At the a hydrogen-like model (on r2SCAN's band mass) level, an interstitial H atom in pyrochlore-type In₂Si₂O₇ (remark: a hydrogen-like estimate) shows a donor transition level below the conduction band minimum of 0.01 eV and a deepest defect level measured from the nearest band edge of 0.01 eV. According to HSE06, La₇YAl₈O₂₄ (Pm3̄m) has a calculated electronic band gap of 4.81 eV. According to r²SCAN, the (101̄0) face of TiTaPd₆ (P6₃/mmc) has a surface energy of 1.86 J m⁻². At the HSE06 level, Na₈HgTe₄ (P4/mmm) shows a calculated electronic band gap of 1.53 eV.